When CF3CH2OH bound to hydroxylated α-Al2O3(0001), areal density of bridging OH 15.3/nm² (coverage 0.73 per nm², intact) is calculated with HSE06-D3//r2SCAN+rVV10 (remark: not checked against measurements), the adsorption energy (negative if bound) is -0.85 eV. When NF2 on hydroxylated α-cristobalite SiO2(101) with 4.9 Q3 silanols per nm² (coverage 0.61 per nm², intact) is calculated with RPBE-D3//r2SCAN+rVV10 (remark: the same calculation in r2SCAN+rVV10 missed its lab check; at best metastable, as a reacted form is lower in r2SCAN+rVV10), the adsorption energy (negative if bound) is -0.09 eV. When atomic Cl on the mono-H Si(100) 2×1 dimer surface (coverage 0.85 per nm²) is calculated with RPBE-D3//r2SCAN+rVV10 (remark: not checked against measurements; a bond of the surface opens), the adsorption energy (negative if bound) is -1.97 eV and the adsorption energy (against half a free Cl2 molecule) is -0.68 eV. We ran ωB97M-V//r2SCAN+rVV10 on H2S adsorbed on fluorinated bixbyite Y2O3(111) with 3.1 bridging F per nm² (coverage 0.52 per nm², intact) (remark: not checked against measurements; at best metastable, as a reacted form is lower in r2SCAN+rVV10) and found that its adsorption energy (negative if bound) is -0.65 eV. When Si2H6* on N(CH3)2-precovered Mo(110), 4.5 N(CH3)2 nm⁻² (1.12 nm² cell) is calculated with rev-vdW-DF2 (remark: this method missed its lab check on clean surfaces; it may split as it lands), the adsorption energy (negative if bound) is -0.32 eV. When acetic acid adsorbed on bare monoclinic HfO2(-111) (coverage 0.76 per nm², intact) is calculated with ωB97M-V//r2SCAN+rVV10 (remark: at best metastable, as a reacted form is lower in r2SCAN+rVV10), the adsorption energy (negative if bound) is -1.80 eV. When C2H4 on β-Si3N4(0001) with surface coverages of 6.0 NH2/nm² and 6.0 NH/nm² (coverage 0.67 per nm², intact) is calculated with HSE06-D3//r2SCAN+rVV10 (remark: not checked against measurements), the adsorption energy (negative if bound) is -0.25 eV.